r2SCAN+rVV10 predicts that As2Se (P-3m1) has a g(E_F) of 0.067 per eV per atom.
r2SCAN+U gives CrO4Rh (Cmmm) (remark: metallic, and in good metals electrons carry most of the heat) a bulk/shear modulus ratio of 2.27, a compressional wave velocity of 7.99 km s⁻¹, a shear sound velocity of 4.21 km s⁻¹, a Debye sound velocity v_D of 4.70 km s⁻¹, a T_D of 651 K and a κ_ph,min of 2.0 W/(m·K).
r2SCAN meta-GGA gives BaCu2F6 (P21/m) a ΔE_hull of 30 meV atom⁻¹, an atomisation energy per atom of 4.29 eV/atom and a crystallographic density D_x of 4.75 g/cc.
r2SCAN meta-GGA predicts that As2PRu3Sc3 (P-62m) has a shear modulus of elasticity of 98.6 GPa, a Young's modulus of 248 GPa, a transverse contraction ratio of 0.26, a crystallographic density D_x of 7.29 g/cc, a hydrostatic bulk modulus of 171 GPa and a universal anisotropy of 0.01.
r2SCAN meta-GGA gives CaIn4Mg2 (I4/mmm) an interband ε_2 at 0.5 eV of 83, an interband ε_2 at 0.75 eV of 58, an interband ε_2 at 1 eV of 42, an interband ε_2 at 1.25 eV of 31, an interband ε_2 at 1.5 eV of 24 and an interband ε_2 at 2 eV of 24.
r2SCAN meta-GGA predicts that Ca2Mg5Y (I4/mmm) has a spectral reflectance R(λ) at 450 nm of 58 %, a spectral reflectance R(λ) at 550 nm of 63 %, a spectral reflectance R(λ) at 633 nm of 65 % and a spectral reflectance R(λ) at 650 nm of 65 %.
r2SCAN meta-GGA gives BaLaNO (R3m) a m_n* parallel to the (001) plane of 0.65 mₑ and an effective electron mass in the c direction of 0.66 mₑ.
r2SCAN shifted to the HSE06 gap gives F8NpTl3 (Pm-3m) a static refractive index n(0) of 1.85, a high-frequency dielectric constant of 3.44, an index of refraction at 589 nm of 1.99, a direct-transition absorption onset at α = 1 × 10⁴ cm⁻¹ of 2.24 eV, a theoretical optical absorption onset relative to E_g of 0.09 eV and a direct-transition absorption onset at α = 10 × 10⁴ cm⁻¹ of 2.75 eV.
r2SCAN meta-GGA gives CoPt5 (Amm2) an atomic volume of 15 Å^3/atom.
HSE06 hybrid DFT gives BaCa2Sb2 (P-3m1) a theoretical smallest direct gap of 2.16 eV, a theoretical E_g (with SOC) of 1.62 eV and a theoretical E_g^dir (with SOC) of 2.11 eV.
r2SCAN meta-GGA predicts that BaN2SrZn (I4mm) has an electron DOS effective mass of 1.5 mₑ, an effective density of states for electrons at T = 300 K of 4.4e+19 per cm³, an energy offset of the second conduction band from the first of 1.24 eV, a hole mass of 0.98 mₑ, a valence-band density-of-states effective mass of 2.2 mₑ and a valence band effective density of states N_v at 300 K of 8.1e+19 per cm³.
r2SCAN+rVV10 predicts that C4H4N4O8 (P-1) has a m_h* at 21° from [101] of 7.9 mₑ, a m_h* at 19° from [1−1−1] of 19 mₑ and a m_h* at 13° from [11−1] of 25 mₑ.